[rev-vdW-DF2] CoCl adsorbed on the Si-terminated CoSi2(111) surface pre-covered by 6.3 I nm⁻², slab cell with a surface area of 1.12 nm² (remark: the layer has a lower arrangement that the search missed): q_Bader(ads) = -0.67 e, change in work function due to adsorption = 0.30 eV, largest harmonic frequency of the adsorbed species = 277 1/cm
[rev-vdW-DF2] HI adsorbed on a (110) molybdenum surface already carrying 2.3 ethylcyclopentadienyl ligands per square nanometer, slab cell with a surface area of 1.75 nm² (remark: an adsorbed state may be short-lived; only a state on top of the layer, and a chemisorbed one may have been missed): q_Bader(ads) = -0.01 e, change in work function due to adsorption = 0.11 eV, largest harmonic frequency of the adsorbed species = 2107 1/cm